First-principles data

[DD-PBE0] F on O's site in amorphous In-Zn oxide (In:Zn = 1:1), at an O site originally bonded to Zn at 1.93 Å, In at 2.11 Å, In at 2.13 Å, In at 2.62 Å (remark: a learned potential made the glass; not checked against measurements; one site in one model): reaction energy of filling the O vacancy (negative if favourable) (from ½F2, charge 0 when empty and +1 when filled, Fermi level at the conduction band minimum) = -4.02 eV, reaction energy of filling the O vacancy (negative if favourable) (from ½F2, charge +2 when empty and +1 when filled, Fermi level at the conduction band minimum) = -4.59 eV
[HISS] substitutional nitrogen impurity (N_O) in amorphous In-Ga-Zn-O of composition In:Ga:Zn = 2:3:1, at an O site originally bonded to Ga at 1.86 Å, Ga at 2.06 Å, In at 2.20 Å, In at 2.23 Å (remark: a learned potential made the glass; not checked against measurements, and a related check on crystals missed; one site in one model): reaction energy of filling the O vacancy (negative if favourable) (from ½N2, charge 0 when empty and -1 when filled, Fermi level at the conduction band minimum) = -1.41 eV, reaction energy of filling the O vacancy (negative if favourable) (from ½N2, charge +2 when empty and -1 when filled, Fermi level at the conduction band minimum) = -2.76 eV
[r²SCAN] substitutional fluorine impurity (F_O) in amorphous In-Ga-Zn-O of composition In:Ga:Zn = 2:1:3, at an O site originally bonded to In at 2.10 Å, In at 2.10 Å, Zn at 2.17 Å, In at 2.26 Å (remark: a learned potential made the glass; not checked against measurements; one site in one model): reaction energy of filling the O vacancy (negative if favourable) (from ½F2, charge 0 when empty and +1 when filled, Fermi level at the conduction band minimum) = -5.43 eV, reaction energy of filling the O vacancy (negative if favourable) (from ½F2, charge +2 when empty and +1 when filled, Fermi level at the conduction band minimum) = -4.22 eV
[DD-PBE0] N on O's site in amorphous In-Ga-Zn oxide (In:Ga:Zn = 1:4:1), at an O site originally bonded to Ga at 1.83 Å, Ga at 1.87 Å, In at 2.25 Å (remark: a learned potential made the glass; not checked against measurements, and a related check on crystals missed; one site in one model): reaction energy of filling the O vacancy (negative if favourable) (from ½N2, charge 0 when empty and -1 when filled, Fermi level at the conduction band minimum) = -0.81 eV, reaction energy of filling the O vacancy (negative if favourable) (from ½N2, charge +2 when empty and -1 when filled, Fermi level at the conduction band minimum) = -2.61 eV
[HISS] Cl on O's site in amorphous In-Ga oxide (In:Ga = 1:5), at an O site originally bonded to Ga at 1.83 Å, Ga at 1.95 Å, Ga at 1.95 Å (remark: a learned potential made the glass; not checked against measurements; one site in one model): reaction energy of filling the O vacancy (negative if favourable) (from ½Cl2, charge 0 when empty and +1 when filled, Fermi level at the conduction band minimum) = -2.17 eV, reaction energy of filling the O vacancy (negative if favourable) (from ½Cl2, charge +2 when empty and +1 when filled, Fermi level at the conduction band minimum) = -2.67 eV
[HISS] F on O's site in amorphous In-Ga-Zn oxide (In:Ga:Zn = 4:2:3), at an O site originally bonded to Ga at 1.82 Å, Zn at 1.97 Å, Zn at 2.02 Å, In at 2.26 Å (remark: a learned potential made the glass; not checked against measurements; one site in one model): reaction energy of filling the O vacancy (negative if favourable) (from ½F2, charge 0 when empty and +1 when filled, Fermi level at the conduction band minimum) = -4.69 eV, reaction energy of filling the O vacancy (negative if favourable) (from ½F2, charge +2 when empty and +1 when filled, Fermi level at the conduction band minimum) = -4.81 eV
[HSE] Cl on O's site in amorphous In2O3, at an O site originally bonded to In at 2.06 Å, In at 2.13 Å, In at 2.21 Å, In at 2.44 Å (remark: a learned potential made the glass; not checked against measurements; one site in one model): reaction energy of filling the O vacancy (negative if favourable) (from ½Cl2, charge 0 when empty and +1 when filled, Fermi level at the conduction band minimum) = -1.63 eV
[HSE06 (relaxed in HSE06)] O-site N in amorphous Ga-Zn mixed oxide ([Ga]:[Zn] = 1:5), at an O site originally bonded to Ga at 1.84 Å, Zn at 1.96 Å, Zn at 2.06 Å, Zn at 2.15 Å (remark: a learned potential made the glass; not checked against measurements, and a related check on crystals missed; one site in one model): reaction energy of filling the O vacancy (negative if favourable) (from ½N2, charge 0 when empty and -1 when filled, Fermi level at the conduction band minimum) = -0.30 eV, reaction energy of filling the O vacancy (negative if favourable) (from ½N2, charge +2 when empty and -1 when filled, Fermi level at the conduction band minimum) = -2.06 eV
[HSE] nitrogen-on-oxygen substitutional defect in InGaZnO4 (amorphous), at an O site originally bonded to Ga at 1.82 Å, In at 2.10 Å, In at 2.11 Å (remark: a learned potential made the glass; not checked against measurements, and a related check on crystals missed; one site in one model): reaction energy of filling the O vacancy (negative if favourable) (from ½N2, charge 0 when empty and -1 when filled, Fermi level at the conduction band minimum) = 0.81 eV, reaction energy of filling the O vacancy (negative if favourable) (from ½N2, charge +2 when empty and -1 when filled, Fermi level at the conduction band minimum) = 0.54 eV
[r²SCAN] F on O's site in amorphous Ga-Zn oxide (Ga:Zn = 2:1), at an O site originally bonded to Ga at 1.84 Å, Ga at 1.86 Å, Ga at 1.87 Å (remark: a learned potential made the glass; not checked against measurements; one site in one model): reaction energy of filling the O vacancy (negative if favourable) (from ½F2, charge 0 when empty and +1 when filled, Fermi level at the conduction band minimum) = -4.18 eV, reaction energy of filling the O vacancy (negative if favourable) (from ½F2, charge +2 when empty and +1 when filled, Fermi level at the conduction band minimum) = -5.50 eV
[r²SCAN] F on O's site in amorphous Ga2O3, at an O site originally bonded to Ga at 1.82 Å, Ga at 1.91 Å, Ga at 1.95 Å (remark: a learned potential made the glass; not checked against measurements; one site in one model): reaction energy of filling the O vacancy (negative if favourable) (from ½F2, charge 0 when empty and +1 when filled, Fermi level at the conduction band minimum) = -4.57 eV, reaction energy of filling the O vacancy (negative if favourable) (from ½F2, charge +2 when empty and +1 when filled, Fermi level at the conduction band minimum) = -4.91 eV
[DD-PBE0] O-site Cl in amorphous In-Zn mixed oxide ([In]:[Zn] = 1:2), at an O site originally bonded to Zn at 2.02 Å, Zn at 2.04 Å, In at 2.09 Å, In at 2.16 Å (remark: a learned potential made the glass; not checked against measurements; one site in one model): reaction energy of filling the O vacancy (negative if favourable) (from ½Cl2, charge 0 when empty and +1 when filled, Fermi level at the conduction band minimum) = -1.39 eV, reaction energy of filling the O vacancy (negative if favourable) (from ½Cl2, charge +2 when empty and +1 when filled, Fermi level at the conduction band minimum) = -1.46 eV
[HSE06 (relaxed in HSE06)] Cl on O's site in amorphous In-Ga-Zn oxide (In:Ga:Zn = 1:2:1), at an O site originally bonded to Ga at 1.95 Å, Ga at 1.98 Å, Zn at 2.03 Å, In at 2.16 Å (remark: a learned potential made the glass; not checked against measurements; one site in one model): reaction energy of filling the O vacancy (negative if favourable) (from ½Cl2, charge 0 when empty and +1 when filled, Fermi level at the conduction band minimum) = -1.84 eV, reaction energy of filling the O vacancy (negative if favourable) (from ½Cl2, charge +2 when empty and +1 when filled, Fermi level at the conduction band minimum) = -2.32 eV
[r²SCAN] O-site N in amorphous In-Zn mixed oxide ([In]:[Zn] = 2:1), at an O site originally bonded to Zn at 1.98 Å, In at 2.12 Å, In at 2.12 Å, In at 2.59 Å (remark: a learned potential made the glass; not checked against measurements, and a related check on crystals missed; one site in one model; in a larger cell the conduction band may take its electrons): reaction energy of filling the O vacancy (negative if favourable) (from ½N2, charge 0 when empty and -1 when filled, Fermi level at the conduction band minimum) = 0.05 eV, reaction energy of filling the O vacancy (negative if favourable) (from ½N2, charge +2 when empty and -1 when filled, Fermi level at the conduction band minimum) = 2.10 eV
[r²SCAN] O-site F in amorphous In-Zn mixed oxide ([In]:[Zn] = 1:3), at an O site originally bonded to Zn at 1.96 Å, Zn at 1.96 Å, Zn at 2.00 Å, Zn at 2.05 Å (remark: a learned potential made the glass; not checked against measurements; one site in one model): reaction energy of filling the O vacancy (negative if favourable) (from ½F2, charge 0 when empty and +1 when filled, Fermi level at the conduction band minimum) = -5.26 eV, reaction energy of filling the O vacancy (negative if favourable) (from ½F2, charge +2 when empty and +1 when filled, Fermi level at the conduction band minimum) = -4.80 eV
[HSE06 (relaxed in HSE06)] O-site N in amorphous In-Ga mixed oxide ([In]:[Ga] = 3:1), at an O site originally bonded to Ga at 1.84 Å, Ga at 1.88 Å, In at 2.18 Å (remark: a learned potential made the glass; not checked against measurements, and a related check on crystals missed; one site in one model): reaction energy of filling the O vacancy (negative if favourable) (from ½N2, charge 0 when empty and -1 when filled, Fermi level at the conduction band minimum) = 0.16 eV, reaction energy of filling the O vacancy (negative if favourable) (from ½N2, charge +2 when empty and -1 when filled, Fermi level at the conduction band minimum) = 0.35 eV